First-principles data

Mn$_{2}$IrSi [F-43m] was studied in DFT (LDA), where its average DOS within approximately ±0.4 eV of the Fermi level equals 0.685 states/eV per atom, its spin polarization near the Fermi level equals 73.86 % and its highest spin magnetic moment among all atomic sites equals 2.833 μ_B.

InGa5Al2N4P4 [P1] was studied in DFT (LDA) (remark: doubtful: it includes the strain energy of another functional's geometry), where its E$_{form}$ equals -0.5 eV per atom.

Se substituting for O in CaCu3Sn4O12 [Im-3] (1 in 24) was studied in DFT-r2SCAN, where its total magnetization of the cell equals 6 μ_B and its highest spin magnetic moment among all atomic sites equals 0.679 μ_B.

Within DFT-HSE06, Au$_{4}$In$_{3}$Sb$_{3}$ [P3m1] is found to have an average DOS within approximately ±0.4 eV of the Fermi level of 0.337 states/eV per atom.

Within BEEF-vdW, SnCd$_{3}$TeSe$_{3}$ [Fmm2] is found to have an average DOS within approximately ±0.4 eV of the Fermi level of 0.180 states/eV per atom.

Within DFT-r2SCAN, La$_{2}$Ni$_{2}$O$_{5}$ [P4$_{2}$/m] is found to have an E$_{form}$ of -2.5 eV per atom.

The point defect $\mathrm{Ag_{Zn}}$ in CaCu$_{2}$Zn$_{2}$ [I4/mmm] (1/10 substitution) was studied in WC, where its average DOS within approximately ±0.4 eV of the Fermi level equals 0.434 states/eV per atom.

Within DFT-PBEsol, the (010) surface of Sc4CP2 [Pbam] (15.5 Å film) is found to have a surface energy of 1.8 J m-2.

InSbS$_{3}$ [C2/m] was studied in SevenNet-l3i5+D3(BJ) (machine-learned potential) (remark: without LO-TO splitting), where its maximum zone-center phonon frequency (no LO-TO splitting) equals 320 1/cm.

Within DFT-HSE06, Rh2NiZn3 [P-3m1] (remark: doubtful: it includes the strain energy of another functional's geometry) is found to have an E$_{form}$ of -0.5 eV per atom.

Within r²SCAN+rVV10, an atomically thin sheet of TaGaOCl4 [C2, no. 5] (1 ML) is found to have a cleavage energy of 0.2 J m-2.

Within DFT-PBEsol, a (100)-oriented surface of YAgSe$_{2}$ [P-42$_{1}$m] (9.9-Å-thick slab) is found to have a calculated smallest valence-to-conduction band gap at the same k-point of 1.165 eV.

Within DFT-r2SCAN, a (110)-oriented surface of CoCu$_{3}$Al$_{4}$ [P4/mmm] (8.2-Å-thick slab) is found to have a surface energy of 1.4 J m-2.

Zn-site B (site 2 of 3) in CdZnSSe [Pmm2] (1 in 6) was studied in DFT-r2SCAN (remark: doubtful: the moment doesn't fit the electron count, so bands are partly filled on this k-mesh), where its total magnetization of the cell equals 0.526 μ_B and its highest spin magnetic moment among all atomic sites equals 0.121 μ_B.

TiMnIrSn [F-43m] was studied in DFT-PBEsol, where its lowest ω$_{opt}$(Γ) (< 0 if imaginary) equals 194.0 1/cm.

The (001) surface of ZrNb2Mo2 [Cmcm] (7.0 Å film) was studied in r²SCAN+rVV10, where its average DOS within approximately ±0.2 eV of the Fermi level equals 1.139 states/eV per atom.

A film with its surfaces parallel to the (100) planes of Sc$_{2}$Pt$_{5}$Zn (ca. 8 Å thick, in the ordered crystal's own setting) was studied in DFT-PBEsol, where its electron work function equals 4.1 eV.

A (010)-oriented surface of Cd$_{2}$Hg$_{3}$STe$_{4}$ [Cm] (9.0-Å-thick slab) was studied in DFT-HSE06, where its CBM depth below vacuum equals 4.0 eV.

AlSn$_{4}$ [Ccce] was studied in DFT-PBEsol, where its volume per atom equals 26 Å³/atom.

Within DFT-HSE06, the neutral point defect $\mathrm{V_{Mn}}$ in Hf$_{2}$MnIr [Fm-3m] (cell size N$_{atoms}$ = 32) is found to have an average DOS within approximately ±0.4 eV of the Fermi level of 0.170 states/eV per atom.

Within vdW-DF2, the (100) surface of Nb2Pd [Fmmm] (7.2 Å film) is found to have an electron work function of 3.8 eV.

Y$_{5}$RuIr$_{4}$ [P4/mmm] was studied in HSE12s, where its calculated energy gap equals 0.0 eV.

Within DFT-HSE06, the neutral point defect $\mathrm{Fe_{Pt}}$ (next to 6 Fe, 2 Ni and 4 Pt) in Fe$_{5}$Pt$_{6}$Ni [Cmmm] (36-atom cell, μ$_{i}$ = μ$_{i}$(pure element)) (remark: doubtful: it includes the strain energy of another functional's geometry) is found to have an energy of formation of 0.5 eV.

The point defect $\mathrm{Hf_{Ta}}$ in Ta$_{3}$Ni [Pm-3n] (1/24 substitution) was studied in r²SCAN+SOC, where its average DOS within approximately ±0.4 eV of the Fermi level equals 0.914 states/eV per atom.

Within r²SCAN+SOC, Mg$_{3}$Pd [P6$_{3}$/mmc] is found to have an average DOS within approximately ±0.2 eV of the Fermi level of 0.432 states/eV per atom.

Within r²SCAN+D3(BJ), L12 NbRu3 [Pm-3m] is found to have an E$_{form}$ of -0.2 eV per atom.

Within vdW-DF-C09, the point defect $\mathrm{Sr_{Ca}}$ in CaLaIr [Pnma] (1/8 substitution) is found to have an average DOS within approximately ±0.4 eV of the Fermi level of 0.605 states/eV per atom.

Within TM, Zr$_{3}$Ir$_{2}$RhAl$_{3}$ [P31m] is found to have an average DOS within approximately ±0.4 eV of the Fermi level of 0.581 states/eV per atom.

A (001)-oriented surface of Ag$_{2}$Zn$_{3}$Ga$_{2}$ [C2/m] (19.6-Å-thick slab) was studied in PET-OMAD-S (machine-learned potential), where its surface energy equals 0.8 J m-2.

Within WC, the point defect $\mathrm{Ni_{Rh}}$ (11-fold site) in SrRh$_{6}$Sb$_{3}$As [P-6m2] (1/18 substitution) (remark: doubtful: it includes the strain energy of another functional's geometry) is found to have an energy of substitution of 0.7 eV.

A (110)-oriented surface of HfPd$_{2}$Cu [P4/mmm] (7.1-Å-thick slab) was studied in r²SCAN+rVV10+SOC (remark: doubtful), where its electron work function equals 4.5 eV.

Within DFT-PBEsol, ordered Pd$_{5}$Se$_{0.5}$S$_{0.5}$ [P-1] is found to have an E$_{form}$ of -0.1 eV per atom.